First-principles data

formula	functional	remark	energy per unit area to separate the interface into unrelaxed slabs [J/m^2]	interface distance d [Å]	contact work function [eV]	vacuum-level shift ΔE<sub>vac</sub> upon sheet adsorption [eV]
SnS monolayer/Bi(0001)	r²SCAN+rVV10	-	0.382	3.03	4.04	0.00121
TiS<sub>3</sub> monolayer/Ti<sub>3</sub>C<sub>2</sub>Cl<sub>2</sub>	r²SCAN+rVV10	-	0.284	3.33	4.53	0.522
α-In<sub>2</sub>Se<sub>3</sub> monolayer (octahedral In down)/Pt(111)	r²SCAN+rVV10	the sheet didn't stay whole	1.66	2.40	5.85	-1.72
GaS monolayer/Ta(100)	r²SCAN+rVV10	the sheet didn't stay whole	3.95	2.06	3.86	0.864
WSi<sub>2</sub>N<sub>4</sub> monolayer/ZrC(100)	r²SCAN+rVV10	-	0.400	3.35	4.00	-0.411
Sb<sub>2</sub>Te<sub>3</sub> monolayer/RuAl(110)	r²SCAN+rVV10	the sheet didn't stay whole	1.81	2.40	4.83	-0.320
monolayer SnSe on Ta(111)	r²SCAN+rVV10	the sheet didn't stay whole	4.33	1.48	3.88	0.587
MoTe<sub>2</sub> monolayer/Ta(111)	r²SCAN+rVV10	-	1.61	2.30	3.91	0.379
InSe monolayer/1T-TaSe<sub>2</sub>	r²SCAN+rVV10	-	0.247	3.39	4.84	-0.00484
monolayer ZrS3 on ZrN(100)	r²SCAN+rVV10	the sheet didn't stay whole	3.05	2.64	2.22	2.78
α-In<sub>2</sub>Se<sub>3</sub> monolayer (octahedral In down)/PdTe<sub>2</sub>	r²SCAN+rVV10	-	0.335	3.03	4.78	-0.925
WSi<sub>2</sub>N<sub>4</sub> monolayer/Sn(100)	r²SCAN+rVV10	-	0.323	3.56	4.24	-0.278
PbI<sub>2</sub> monolayer/Cu(110)	r²SCAN+rVV10	-	0.509	2.53	4.45	-0.578
monolayer ZrSe2 on As(0001)	r²SCAN+rVV10	-	0.391	2.74	4.54	0.591
ZrS<sub>3</sub> monolayer/TaS<sub>2</sub>	r²SCAN+rVV10	-	0.280	3.30	6.11	-0.152
PtSe<sub>2</sub> monolayer/Co(10-10)	r²SCAN+rVV10	-	1.55	1.97	4.80	0.157